Computed values

HSE06 run on zincblende carborundum, Au_Si, in its lowest form at each charge (remark: the spin is unsure; not checked against measurements) finished: acceptor ionization energy (0/1−) = 1.67 eV, rate of change with pressure of ET − EV for the (0/-1) level = 4 meV/GPa, pressure dependence of the (0/-1) level depth below EC, d(EC − ET)/dP = -6 meV/GPa
r²SCAN run on amorphous mixed oxide of indium, gallium and zinc in the atomic proportions 1:3:6, Zn atom (with a share of the trapped electrons; neighbours O at 1.97, 2.08 and 2.19 Å; nearest metal Ga at 2.56 Å; 1.3 Å from the defect) at an O vacancy (charge 0; the missing O was bonded to 1 Ga and 2 Zn; nearest metals Zn at 1.3 Å, Ga at 1.6 Å, Ga at 2.8 Å, Zn at 2.9 Å and Zn at 3.4 Å) (remark: such values missed their lab check; a learned potential made the glass) finished: ⁶⁷Zn quadrupolar coupling constant C_Q = -21.7 MHz, quadrupolar asymmetry = 0.61
r2SCAN on r2SCAN+rVV10 geometries run on amorphous Si2N2O with 1.7 NH2, 3.4 OH and 3.4 NH per nm², surface Si atom (bonded to O and N, and to 2 O of the adsorbate; 1.6 Å below the adsorbate-free surface's top heavy atom) beside reacted RuO4 (turned into H2NO4Ru (with NH2 from the slab, on Si)), coverage 0.85 per nm² (remark: one small patch, and a learned potential made the glass; the surface is metastable, as it has a lower form; other products may be lower) finished: net Bader charge of the silicon atom in the ground state = 3.17 e
ωB97M-V/SMD//B3LYP-D4 run on aqueous B(OH)F-OSi(OH)₃ + H2O reaction with NH₃ assistance (B-O cleavage, borosilicate glass cluster model), 3 further explicit waters, etchant at 1 mol/L, associative path (remark: this method missed its lab check) finished: ΔE_elec of the reactant complex vs. separated reactants = -59.9 kJ/mol, ΔE_elec of TS1 (B-O formation) vs. separated reactants = -53.4 kJ/mol, electronic energy ΔE of the first intermediate (an adduct) with the separated reactants as zero = -75.7 kJ/mol, Eel(TS2, H transfer) − Eel(separated reactants) = -75.7 kJ/mol, E_elec rel. to isolated reactants (2nd intermediate, adduct) = -114.2 kJ/mol, third-step (B–O bond scission) transition-state electronic energy relative to the reactants at infinite separation = -49.3 kJ/mol
HSE06-D3(BJ)//r2SCAN+rVV10 run on Si(100)-(2×1) with a monolayer of hydrogen (one H on every dimerized Si), reaction Si-H* + Zr(MeCp)2Me(OMe) → Si-Zr(MeCp)2(OMe)* + CH4 (ligand exchange on a hydrogen-ended surface), 1.18 nm² cell (remark: crowded by its periodic images; its k-points omit Γ, so the gap may be too wide) finished: calculated thin-slab band gap including surface states at the transition state = 2.10 eV
HSE06 run on HfZrO4 [Pc], C on O's site next to Mg on Hf's site, an ordered alloy, in its lowest form at each charge (remark: not checked against measurements) finished: change in defect formation energy at -1.5% volumetric strain under hydrostatic deformation, charge state -2, Fermi level at the VBM = 131 meV, change in defect formation energy at +1.5% volumetric strain under hydrostatic deformation, charge state -2, Fermi level at the VBM = -146 meV, E_form(ε_biax = -2%) − E_form(ε_biax = 0), (001) plane, q = -2, EF = EV = 5 meV, E_form(ε_biax = +2%) − E_form(ε_biax = 0), (001) plane, q = -2, EF = EV = -173 meV, formation energy relative to the unstrained crystal at -1% strain under [100] uniaxial stress, charge -2, Fermi energy at the valence band edge = -126 meV, formation energy relative to the unstrained crystal at +1% strain under [100] uniaxial stress, charge -2, Fermi energy at the valence band edge = 102 meV
optB86b-vdW on r2SCAN geometries run on CoSi2 [Fm-3m], Cr migration by the vacancy mechanism, on Co's site, paired with a vacancy of Co, rich limits set by the pure elements or spontaneous vacancies, ignoring other compounds (remark: the same calculation in r2SCAN missed its lab check; an upper bound; diffusion in real samples may be far faster) finished: activation energy of diffusion with equilibrium vacancies, Co-rich = 3.37 eV, activation energy of diffusion with equilibrium vacancies, Si-rich = 2.03 eV
rev-vdW-DF2 run on Cu(100) with N at the transition state for inward diffusion, the most weakly bound atom of an adsorbed layer of 5.1 N atoms/nm² (3 per cell), with the others left on the surface, between its most stable site up to 2.15 Å deep and that 2.15 to 4.3 Å deep finished: perpendicular height of nitrogen measured from the outermost atoms of the clean surface = -1.98 Å, minimum N–Cu interatomic distance = 1.88 Å, minimum separation between this N and the remaining N adatoms = 3.24 Å, partial charge on N from Bader analysis = -1.04 e
r2SCAN+rVV10 run on wurtzite-phase Al₀.₆₇Sc₀.₃₃N(0001) layer between two molybdenum (110) contacts held at the same potential, 8 cation planes thick, ordered alloy with zigzag chains of the rarer cation, bcc Mo strained to fit the film, abrupt single-domain model, with 1/3 H added for each outermost cation at its top interface, polarized toward the top interface, at the interface that the polarization points toward (remark: not checked against measurements) finished: 2D density of Sc(film)···Mo(electrode) close contacts = 15.7 per nm², shortest Sc(film)–Mo(electrode) distance = 2.84 Å, avg. contact length, film Sc to electrode Mo = 3.55 Å
binary-encounter-Bethe (BEB) theory on Hartree-Fock orbitals with an ωB97M-V threshold run on gaseous TiCl4(thf), name: tetrachloro(tetrahydrofuran)titanium (remark: not checked against measurements) finished: maximum total electron ionization cross section σ_max = 25.7 Å², electron kinetic energy at the ionisation cross-section peak (E_peak) = 76 eV
HSE06 run on LiNbO3-type lithium metatantalate, Clᵢ, with the pure elements as reservoirs (remark: a lower state may be missing; the guest may have taken a host atom's site; not checked against measurements) finished: formation energy (EF = Eg/2) = 4.39 eV, thermodynamically stable charge state at EF = E_VBM + Eg/2 = 1 e
r²SCAN run on Zn₂SnO₄ (P₄₁₂₂) with Sb at 1.5×10²¹ cm⁻³ on 6.25% of Zn sites, periodic array of neutral dopants, site beside 4 O, at the undoped r2SCAN lattice, site symmetry 2, no spin-orbit coupling (remark: not checked against measurements) finished: Fermi level relative to the conduction band minimum of the undoped host at the same electron concentration with a jellium background = 1.388 eV
r²SCAN run on amorphous In-Ga oxide (In:Ga = 3:1), O atom (bonded to 4 In; 3.21 Å from the defect) at an O vacancy (charge 0; the missing O was bonded to 4 In; nearest metals In at 1.7 Å, In at 2.2 Å, In at 2.4 Å, In at 2.8 Å and In at 3.3 Å) (remark: such values missed their lab check; a learned potential made the glass; it may ionize in a larger cell) finished: electric quadrupole coupling constant C_Q of the O-17 nucleus = 2.67 MHz, quadrupolar asymmetry = 0.59
transition-state theory on HSE06-D3(BJ)//r2SCAN+rVV10 run on α-cristobalite SiO₂(101) surface with 4.9 single silanol groups/nm², reaction O-GaMe2* + AcOH → O-GaMe(OAc)* + CH4 (co-reactant's ligand exchange; following O-H* + GaMe3 → O-GaMe2* + CH4; the grafted Ga is bonded to one O and one OH of the surface), 1.63 nm² cell (remark: r2SCAN+rVV10 missed its lab check on barriers) finished: decadic logarithm of the rate of passage over the barrier (s⁻¹ per empty site) starting from gas at 1 Torr and 200 °C = 2.9, decadic logarithm of the rate of passage over the barrier (s⁻¹ per empty site) starting from gas at 1 Torr and 300 °C = 2.4, decadic logarithm of the rate of passage over the barrier (s⁻¹ per empty site) starting from gas at 1 Torr and 400 °C = 2.2, common logarithm of the rate coefficient in s⁻¹ for reaction from the adsorbed state at T = 100 °C = 3.1, common logarithm of the rate coefficient in s⁻¹ for reaction from the adsorbed state at T = 200 °C = 5.1, common logarithm of the rate coefficient in s⁻¹ for reaction from the adsorbed state at T = 300 °C = 6.4
PBEsol on HSE06 geometries run on B1 magnesium monoxide, nearest-neighbor Ti_Mg–Sc_Mg pair, charge 0, spin 3/2, about C2v symmetry, nucleus: O with 5 Mg at 2.09 to 2.12 Å and 1 Sc at 2.22 Å, 4.59 Å from the atom with the most spin, mean of 2 alike finished: isotropic hyperfine interaction with the oxygen-17 nucleus = -0.06 MHz, A_dip(¹⁷O) (A∥ = A_iso + 2A_dip) = -0.31 MHz, ¹⁷O quadrupolar coupling constant CQ = -0.19 MHz, atomic spin population (Voronoi partitioning) = 0.014 electrons
a mean-field microkinetic model on rev-vdW-DF2 (worse than guessing on published processes) run on Ni₂Al₃-on-Ni₂Al₃(10-11) thermal ALD (Al termination, Ni(iPr-dad)2 precursor, then Al(C₂H₅)₃ reactant), doses: 10 Pa for 2 s then 100 Pa for 10 s, with 5 s purges, iPr-dad: 1,4-diisopropyl-1,4-diazabutadiene (remark: this model missed its lab check; the precursor already loosens a ligand as it lands; the model has no sink for the precursor's carbon, so any that stays limits growth; the cycles deposit an excess of the co-reactant's metal, with solid AlN favoured; the co-reactant alone keeps depositing its own metal) finished: net per-cycle Al growth at 400 °C = 5800 atoms/nm², net per-cycle Ni growth at 400 °C = 0.00 atoms/nm²
r²SCAN run on rhenium [P6₃/mmc, No. 194], in tension along [2-1-10], other stresses relaxed (remark: in r2SCAN the structure is unstable, or nearly so, even before it's strained) finished: d(Re–Re) (most elongated Re–Re bond, tensile strain ε = 0%) = 2.756 Å, d(Re–Re) (most elongated Re–Re bond, tensile strain ε = 1%) = 2.784 Å, d(Re–Re) (most elongated Re–Re bond, tensile strain ε = 2.5%) = 2.825 Å, d(Re–Re) (most elongated Re–Re bond, tensile strain ε = 5%) = 2.894 Å, d(Re–Re) (most elongated Re–Re bond, tensile strain ε = 7.5%) = 2.963 Å
G0W0@ωB97X-D3(BJ)//ωB97X-D3(BJ) run on gaseous C6H5I, name: iodobenzene finished: binding energy of occupied level 1, counted from the highest, with levels of like energy grouped = 8.8 eV, binding energy of occupied level 2, counted from the highest, with levels of like energy grouped = 9.6 eV, binding energy of occupied level 3, counted from the highest, with levels of like energy grouped = 9.8 eV, binding energy of occupied level 4, counted from the highest, with levels of like energy grouped = 10.6 eV, binding energy of occupied level 5, counted from the highest, with levels of like energy grouped = 11.8 eV, binding energy of occupied level 6, counted from the highest, with levels of like energy grouped = 12.7 eV
LAK on r2SCAN geometries run on amorphous In-Ga-Zn oxide (In:Ga:Zn = 1:1:2), O atom (bonded to 2 In and 2 Zn; 2.89 Å from the defect) at an O vacancy holding two H (charge 0; as two H on metals; the missing O was bonded to 2 In and 2 Zn; nearest metals Zn at 1.8 Å, In at 2.2 Å, In at 2.4 Å, Zn at 2.6 Å and Ga at 3.3 Å) (remark: such values missed their lab check; a learned potential made the glass) finished: electric quadrupole coupling constant C_Q of the O-17 nucleus = 1.74 MHz
r2SCAN+rVV10 on rev-vdW-DF2 geometries run on clean (10-10) facet of AlN, ordered monolayer of the sulfonic acid C10H5F17O3S (R-SO3H → RSO3* + H*, R = 1H,1H,2H,2H-perfluorodecyl, H* on a surface anion), 2.16 molecules per nm², 1 per cell (remark: this kind of calculation missed its lab check; such changes were mostly too negative) finished: work function change upon coating (vacuum level shift, no band bending) = -0.45 eV
r2SCAN+rVV10 run on bare monoclinic-phase ZrO₂ (-111) substrate, C atom (bonded to 2 F and C) of intact adsorbed hexafluorobutadiene, coverage 0.75 per nm² (remark: at best metastable, as a reacted form is lower) finished: minimum C–F bond length = 1.30 Å, maximum bond distance r_max(C–F) = 1.31 Å, carbon–carbon bond length = 1.33 Å, height above the topmost non-hydrogen atom of the adsorbate-free surface = 2.9 Å
rev-vdW-DF2 run on reaction N2H4* → 2 NH2* on Rh(111) precovered with 1.9 (MeCp) per nm², 1.57 nm² cell (remark: this method missed its lab check on clean surfaces' barriers) finished: activation barrier relative to the adsorbed reactant = 0.38 eV, activation barrier for the back reaction starting from separately adsorbed products = 1.74 eV
harmonic transition-state theory on RPBE//rev-vdW-DF2 run on SiH₃SiH₂–H bond-breaking step Si₂H₆* → SiH₃SiH₂* + H* on Si-terminated t-WSi₂(112) with 4.0 N(CH₃)₂ nm⁻² preadsorbed, 1.24 nm² cell (remark: the reactant is unbound in this method, so this means little) finished: log₁₀ of the forward rate constant kf (s⁻¹) at 200 °C = -2.6, log₁₀ of the forward rate constant kf (s⁻¹) at 300 °C = -0.2, log₁₀ of the forward rate constant kf (s⁻¹) at 400 °C = 1.5
HSE06 + one-dimensional multiphonon theory run on β-trisilicon tetranitride, nearest-neighbor Ti_Si–C_Si pair, net spin 1 μB at charge -1 and 0 μB at charge -2, in a metastable form at charge -2 (remark: it has rearranged away from the named sites; a lower electronic state was found; the carrier changes its orbital on the way; one vibration describes it poorly; from an extrapolated curve; such values missed their lab check badly, and real capture can be far faster) finished: direct multiphonon-emission cross section for conduction-band electron capture at room temperature, q = -1 = 5.8e-18 cm², direct multiphonon-emission cross section for conduction-band electron capture at 150 K, q = -1 = 8.5e-19 cm², direct multiphonon-emission cross section for conduction-band electron capture at 450 K, q = -1 = 1.3e-17 cm², electron capture coefficient Cn at room temperature by direct multiphonon capture, initial charge state -1 = 8e-11 cm³/s, thermal activation energy of σn near 300 K, electron capture at q = -1 = 0.06 eV